We ran DFT (PBEsol) on Ba2Hg (I4/mmm) and found that its intrinsic coherence length ξ_0 is 1568 nm, its twice the first moment of the Eliashberg function α²F(ω) is 22 meV², its London penetration depth λ_L in the clean limit is 65 nm, its logarithmic average phonon frequency ω_log is 6.1 meV and its J_d (clean limit) is 2 MA/cm². We ran r2SCAN meta-GGA on LiFeSe2 (I-42d) and found that its m_h* along the heaviest direction is 1.15 m_e, its splitting between the top two valence bands at the VBM is 0.21 eV, its minimum CB to CB+1 separation ΔE_min around the CBM is 0.18 eV and its minimum VB1–VB2 splitting over states near the VBM is 0.12 eV.